Computed values

Q: What does MACE-MPA-0 (machine-learned potential) give for LiAgS (space group Cmme, no. 67)?
A: The formation energy from the elements is -0.73 eV/atom.

Q: What does AFQMC give for Al4AsSb3 (space group Pmm2)?
A: The cohesion energy is 3.582 eV/atom.

Q: What does LC-ωPBE give for anhydrite (CaSO₄) (under uniaxial strain of +1.6% in the [100] direction, other dimensions fixed)?
A: The calculated bandgap energy is 13.82 eV.

Q: What does r2SCAN+rVV10 give for ordered WSe₀.₂₅Te₁.₇₅ (space group Cm, no. 8) (-1.6% uniaxial strain parallel to [001])?
A: The cell parameter a is 28.98 Å, the unit cell dimension b is 3.518 Å, the c-axis lattice parameter is 5.977 Å, the ρ is 9.510 g/cm^3, the average distance from each atom to its closest neighbor is 2.667 Å and the minimum first-shell distance around Te is 2.705 Å.

Q: What does PBEsol give for Ba₄PO (space group P2/m, no. 10)?
A: The volume is 38.6 Å^3/atom.

Q: What does PBEsol give for CsRbHBr (space group R3m, no. 160)?
A: The calculated bandgap energy is 3.04 eV.

Task: estimate the r2SCAN result for BaCdCu2Hg (space group F222).
Answer: volume 23.2 Å^3/atom

Task: estimate the PET-MAD-S 1.6+D3(BJ) (machine-learned potential) result for Ba2Ag5BiSe5S (space group Cm).
Answer: Voigt–Reuss–Hill shear modulus 19.31 GPa, E_Hill 51.39 GPa, highest Γ-point phonon frequency of the simulation cell 226.1 cm^-1, formation energy referenced to the C2/m phases of Ba₂Ag₅BiS₆ and Ba₂Ag₅BiSe₆ 2.233 meV atom⁻¹, ν_VRH 0.331 and isotropic aggregate VP 3.348 km/s

Task: estimate the PBEsol result for Zr₂Si (space group I4/mcm, no. 140) (in the Zr₂Ge lattice) (remark: without LO-TO splitting).
Answer: ω_max(Γ) 329 cm^-1

Task: estimate the MS-B86bl result for InGa2AsSb2 (space group I-4m2).
Answer: formation energy from the elements -0.14 eV/atom

Task: estimate the HSE06 result for Nb₂Os₃Sn₂ (space group R3m, no. 160).
Answer: calculated direct band gap 1.439 eV and orientationally averaged effective hole mass (harmonic average) 0.498 m_e

Q: What does rigid-ion Morse (force field) give for ordered Mg₀.₇₅Zn₀.₂₅O (space group R3̄m, no. 166) (+0.8% uniaxial strain parallel to [11̄00])?
A: The strain-induced change in total energy is 0.484 meV atom⁻¹ and the σ (uniaxial, tension positive) is 2.059 GPa.